{"formula": "CoB (100) surface", "sg": "Pnma, No. 62", "case": "film thickness 10.2 Å", "xc": "DFT-r2SCAN", "density of states at the Fermi energy [states/eV per atom]": 0.421}